diffusion of the pair of substitutional Zr and a vacancy on Al sites along the Σ3 (112)[1-10] symmetric tilt grain boundary in CsCl-type IrAl
functional: DFT (PBEsol)
remark: not checked against measurements
segregation energy from the same defect in bulk IrAl (negative if bound): -0.73 eV

diffusion of the Ir self-interstitial along the coincidence interface of IrAl(110) with Ta-terminated WC-type TaN(0001), 9:16 supercell match, relative rotation 5.9°, with the strain (-0.4% and -4.2%) applied to TaN
functional: DFT (PBEsol)
remark: the same calculation in r2SCAN missed its lab check; an idealized interface
segregation energy from the same defect in bulk IrAl (negative if bound): -3.24 eV

diffusion of the Ir vacancy along the coincidence interface of IrAl(110) with O-terminated α-quartz SiO2(0001), 10:6 supercell match, relative rotation 0°, with the strain (1.4% and -0.6%) applied to SiO2
functional: r2SCAN meta-GGA
remark: this method missed its lab check; an idealized interface
segregation energy from the same defect in bulk IrAl (negative if bound): -0.31 eV